DFT results

clean InSb(110), reaction PH3(g) → PH2* + H* (dissociative adsorption; PH2 goes to the In atom and H to the Sb atom) at two bonded surface atoms (bare In and bare Sb), 1.80 nm² cell
functional: r2SCAN+rVV10
new P-In bond length in the product: 2.54 angstrom
new H-Sb bond length in the product: 1.71 angstrom